Calculated properties

| Formula | Space group | Method | Formation energy from the elements [eV/atom] |
|---|---|---|---|
| W3Si5Ge | C2 | DFT-r2SCAN | -0.14 |
| Sc3GeS2 | Immm | PET-OMat-S (machine-learned potential) | -1.55 |